DFT results

Within dielectric-dependent PBE0, the amorphous Si$_{0.7}$Sr$_{0.3}$O$_{1.7}$/indium arsenide insulator-semiconductor interface (remark: a learned potential made the glass; this method failed its lab check) is found to have a theoretical gate dielectric bandgap of 7.923 eV.
Within dielectric-dependent PBE0, the amorphous Al$_{0.6}$Dy$_{0.4}$O$_{1.5}$/gallium nitride insulator-semiconductor interface (remark: a learned potential made the glass; 4f levels left out) is found to have a theoretical gate dielectric bandgap of 6.526 eV.